Simulation summary

r²SCAN+rVV10//rev-vdW-DF2 gives solid Mo(dmamp)2(NtBu)2 (molecular crystal, space group P-1, Z = 2 in the primitive cell, hypothetical structure based on the W analogue) (remark: the same calculation in rev-vdW-DF2 missed its lab check on differences between like compounds) a subl. enthalpy (298 K) of 130.6 kJ/mol.